Calculated properties

r2SCAN+rVV10 predicts that the etch step HF(g) → F (on 1 Ga) + H (on 1 As) (HF splitting its H-F bond, starting over Ga and As) on bare In0.5Ga0.5As(110) (1.46 nm² cell) (remark: the alloy is an ordered stand-in; charges from the smooth valence density) has a total Bader charge of the atoms that came from the gas (at the transition state) of -0.42 e and a total Bader charge of the atoms that came from the gas (with the products adsorbed) of -0.91 e.
r2SCAN+rVV10 predicts that the etch step (*C)2(*CF)CF + HF(g) → (*C)2CF2 + *CHF (HF breaking the C-C dimer bond) on diamond(100)-(2×1) with each dimer atom capped by one F (cell area 1.01 nm²) (remark: charges from the smooth valence density) has a total Bader charge of the atoms that came from the gas (at the transition state) of -0.41 e and a total Bader charge of the atoms that came from the gas (with the products adsorbed) of -0.58 e.
r2SCAN+rVV10 predicts that the reaction SiH4 → SiH3* + H* (dissociative adsorption) on bare monoclinic HfO2(-111) (1.31 nm² cell) (remark: charges from the smooth valence density) has a total Bader charge of the atoms that came from the gas (at the transition state) of 0.24 e and a total Bader charge of the atoms that came from the gas (with the products adsorbed) of 0.29 e.